Calculated properties

Task: estimate the rMS-RPBEl result for C2Ge3La2SiW4 in I4mm (+0.8% [110] uniaxial strain).
Answer: DOS within ~0.4 eV of EF 0.447 states/eV per atom

Q: What does r2SCAN+D4 give for AsAuS in Pnma?
A: The DOS within ~0.4 eV of EF is 0.102 states/eV per atom.

Q: What does DFT (LDA) give for A15 GeMo3?
A: The DOS within ~0.4 eV of EF is 0.466 states/eV per atom.

Q: What does DFT (LDA) give for Ge3Ni4Sn5 in P-43m (+0.8% [001] uniaxial strain) (remark: doubtful)?
A: The DOS within ~0.4 eV of EF is 0.357 states/eV per atom.

Task: estimate the mBEEF result for Ag3BiCd2O6 in C2/m (-1% equibiaxial strain in (010)).
Answer: DOS within ~0.4 eV of EF 0.198 states/eV per atom, E(ε) − E(0) 2.227 meV per atom and mean in-plane stress σ∥ (positive = tensile) -2.026 GPa

Task: estimate the DFT-r2SCAN result for TiSn5In2O2 in I4/mmm.
Answer: DOS within ~0.4 eV of EF 0.477 states/eV per atom and maximum zone-centre vibrational frequency of the computational cell 596.7 1/cm

Q: What does DFT (LDA) give for Si8TaW3 in Pmmm?
A: The DOS within ~0.4 eV of EF is 0.214 states/eV per atom.

Task: estimate the DFT-r2SCAN result for Ti6CdCu2 in Fmmm.
Answer: DOS within ~0.4 eV of EF 0.877 states/eV per atom and maximum zone-centre vibrational frequency of the computational cell 303.1 1/cm

Task: estimate the vdW-DF3-opt2 result for Se4TeW in P2/m.
Answer: DOS within ~0.4 eV of EF 0.501 states/eV per atom

Q: What does DFT-PBEsol give for BaFe2O6Sr in Fm-3m?
A: The DOS within ~0.4 eV of EF is 0.244 states/eV per atom, the spin polarization near the Fermi level is -27.95 %, the shear modulus (VRH average) is 101.7 GPa, the Young's modulus E in the Hill approximation is 252.8 GPa, the maximum zone-centre vibrational frequency of the computational cell is 516.3 1/cm and the highest spin moment of any atom is 2.743 μ_B.

Task: estimate the rVV10 result for HfPt4Se9Te in P3m1 (+2.4% biaxial strain in the (0001) plane).
Answer: DOS within ~0.4 eV of EF 0.308 states/eV per atom, E(ε) − E(0) 11.47 meV per atom and mean in-plane stress σ∥ (positive = tensile) 3.197 GPa

Task: estimate the WC result for Ti3Fe2In in P4/mmm.
Answer: DOS within ~0.4 eV of EF 0.718 states/eV per atom

Q: What does DFT-HSE06 give for Ba2Ge4Pt2SbSn in Amm2 (remark: doubtful: the average over energy may be far from the value at the Fermi level itself, and can even change the other way)?
A: The DOS within ~0.4 eV of EF is 0.287 states/eV per atom.

Task: estimate the DFT-r2SCAN result for InGa3P2Bi2 in Amm2.
Answer: DOS within ~0.4 eV of EF 0.080 states/eV per atom

Task: estimate the revTPSS result for ZrTi3Mo6Cr2 in R3m (on the lattice of Hf3ZrMo6Cr2).
Answer: DOS within ~0.4 eV of EF 0.749 states/eV per atom

Q: What does BEEF-vdW give for Hf2PtSe8Sn in P2/m?
A: The DOS within ~0.4 eV of EF is 0.291 states/eV per atom.